* Sc5P2S4 (C2/m, No. 12): DFT (r2SCAN) D_calc 3.18 g/cc, formation energy ΔEcp relative to the most competing phases 63 meV atom⁻¹, cohesive energy 5.49 eV per atom, total density of states (TDOS) at EF 0.21 per eV per atom
* ZrNiAl (P-62m, No. 189): DFT (r2SCAN) D_calc 6.18 g/cc, formation energy ΔEcp relative to the most competing phases -60 meV atom⁻¹, cohesive energy 5.32 eV per atom, total density of states (TDOS) at EF 0.35 per eV per atom
* La3BiO7 (Cmcm, No. 63): r2SCAN+rVV10 D_calc 7.03 g/cc, formation energy ΔEcp relative to the most competing phases -65 meV atom⁻¹, cohesive energy 6.18 eV per atom
* Nb3B4 (Immm, No. 71): DFT (r2SCAN) D_calc 7.31 g/cc, formation energy ΔEcp relative to the most competing phases -6 meV atom⁻¹, total density of states (TDOS) at EF 0.28 per eV per atom; vs measured: density 7.28 g/cm³ (orthorhombic, theoretical density from lattice)
* Zr6CO2 (P-31m, No. 162): DFT (r2SCAN) D_calc 6.71 g/cc, formation energy ΔEcp relative to the most competing phases 71 meV atom⁻¹, cohesive energy 6.79 eV per atom, total density of states (TDOS) at EF 0.82 per eV per atom
* AgTe (C2/m): optB86b-vdW D_calc 6.88 g/cc, formation energy ΔEcp relative to the most competing phases 95 meV atom⁻¹, total density of states (TDOS) at EF 0.26 per eV per atom; vs measured: AgTe (empressite, Pnma): density 7.51 g/cm³ (298 K)
* SrNi2Sn2 (P4/nmm, No. 129): r2SCAN+rVV10 D_calc 7.19 g/cc, formation energy ΔEcp relative to the most competing phases 27 meV atom⁻¹, cohesive energy 4.16 eV per atom, total density of states (TDOS) at EF 0.56 per eV per atom
* SrCaYRuO6 (Pc, No. 7): DFT (r2SCAN) D_calc 5.20 g/cc, formation energy ΔEcp relative to the most competing phases 17 meV atom⁻¹, cohesive energy 5.86 eV per atom
* BaGeTeO6 (P-6c2): DFT (r2SCAN) D_calc 5.46 g/cc, formation energy ΔEcp relative to the most competing phases -58 meV atom⁻¹, cohesive energy 4.77 eV per atom
* NdIr3B2 (P6/mmm, No. 191): DFT (PBEsol) D_calc 15.23 g/cc, formation energy ΔEcp relative to the most competing phases 9 meV atom⁻¹, total density of states (TDOS) at EF 0.42 per eV per atom
* MgRh6P4 (P-6m2, No. 187): DFT (r2SCAN) D_calc 8.42 g/cc, formation energy ΔEcp relative to the most competing phases 32 meV atom⁻¹, cohesive energy 5.16 eV per atom, total density of states (TDOS) at EF 0.40 per eV per atom
* α-aluminum arsenate: DFT (r2SCAN) D_calc 3.33 g/cc, formation energy ΔEcp relative to the most competing phases -91 meV atom⁻¹, cohesive energy 5.15 eV per atom; vs measured: density 3.25 g/cm³
* NbS2BrCl (P-1, No. 2): r2SCAN+rVV10 D_calc 3.91 g/cc, formation energy ΔEcp relative to the most competing phases 1 meV atom⁻¹, cohesive energy 4.29 eV per atom
* LiSrCd4 (P6/mmm, No. 191): DFT (r2SCAN) D_calc 5.89 g/cc, formation energy ΔEcp relative to the most competing phases 20 meV atom⁻¹, cohesive energy 1.56 eV per atom, total density of states (TDOS) at EF 0.40 per eV per atom
* AlSiCN (Pmn21, No. 31): optB86b-vdW D_calc 3.20 g/cc, formation energy ΔEcp relative to the most competing phases 52 meV atom⁻¹
* NaSrZn3Si (Fmmm, No. 69): r2SCAN+rVV10 D_calc 4.18 g/cc, formation energy ΔEcp relative to the most competing phases 195 meV atom⁻¹, cohesive energy 2.27 eV per atom, total density of states (TDOS) at EF 0.50 per eV per atom
* Sc2HCl2 (P-3m1): DFT (r2SCAN) D_calc 2.91 g/cc, formation energy ΔEcp relative to the most competing phases 190 meV atom⁻¹, cohesive energy 4.01 eV per atom, total density of states (TDOS) at EF 0.63 per eV per atom
* Tl2Cu3(SeO3)6 (P-1, No. 2): r2SCAN+U D_calc 5.39 g/cc, formation energy ΔEcp relative to the most competing phases -9 meV atom⁻¹
* Rb3MnH5 (I4/mcm, No. 140): DFT (r2SCAN) D_calc 2.79 g/cc, formation energy ΔEcp relative to the most competing phases -16 meV atom⁻¹, cohesive energy 2.14 eV per atom
* Sc2Ni3 (I4/mmm, No. 139): DFT (r2SCAN) D_calc 6.10 g/cc, formation energy ΔEcp relative to the most competing phases 141 meV atom⁻¹, cohesive energy 4.74 eV per atom, total density of states (TDOS) at EF 0.62 per eV per atom
* L12 AgAu3 (Pm-3m, No. 221): r2SCAN+rVV10 D_calc 16.95 g/cc, formation energy ΔEcp relative to the most competing phases -11 meV atom⁻¹, cohesive energy 3.71 eV per atom, total density of states (TDOS) at EF 0.26 per eV per atom
* MgNi4As2 (P42/mnm, No. 136): DFT (PBEsol) D_calc 7.38 g/cc, formation energy ΔEcp relative to the most competing phases 18 meV atom⁻¹, total density of states (TDOS) at EF 0.51 per eV per atom
* ZrTa3N4 (Pm-3m): DFT (PBEsol) D_calc 13.32 g/cc, formation energy ΔEcp relative to the most competing phases 231 meV atom⁻¹, total density of states (TDOS) at EF 0.39 per eV per atom
* BaAu2SiS4 (I222): r2SCAN+rVV10 D_calc 5.95 g/cc, cohesive energy 4.35 eV per atom
* Sm7Rh3 (P63mc, No. 186): DFT (r2SCAN) D_calc 8.36 g/cc
* Ca2Ni5B4 (C2/m, No. 12), nonmagnetic calculation: DFT (r2SCAN) D_calc 5.28 g/cc, cohesive energy 5.10 eV per atom, total density of states (TDOS) at EF 0.395 per eV per atom
* YZr2N3 (P-3m1, No. 164): DFT (r2SCAN) D_calc 6.79 g/cc, formation energy ΔEcp relative to the most competing phases 9 meV atom⁻¹, cohesive energy 6.94 eV per atom, total density of states (TDOS) at EF 0.26 per eV per atom
* SrBiFeTiO6 (R3): r2SCAN+U D_calc 6.65 g/cc, formation energy ΔEcp relative to the most competing phases 21 meV atom⁻¹
* NaCdSbS3 (C2/c, No. 15): DFT (r2SCAN) D_calc 4.15 g/cc, formation energy ΔEcp relative to the most competing phases 10 meV atom⁻¹, cohesive energy 3.06 eV per atom; vs measured: NaCdSbS3 (monoclinic): density 4.23 g/cm³ (X-ray density from unit cell)
* NdSiS3 (P21/c, No. 14): r2SCAN+rVV10 D_calc 4.01 g/cc, formation energy ΔEcp relative to the most competing phases 6 meV atom⁻¹
* Hf3Rh (I-42m, No. 121): DFT (PBEsol) D_calc 13.63 g/cc, formation energy ΔEcp relative to the most competing phases 32 meV atom⁻¹, total density of states (TDOS) at EF 1.16 per eV per atom
* Na8Cu5O10 (Cm, No. 8): DFT (r2SCAN) D_calc 3.67 g/cc, formation energy ΔEcp relative to the most competing phases -1 meV atom⁻¹, cohesive energy 3.68 eV per atom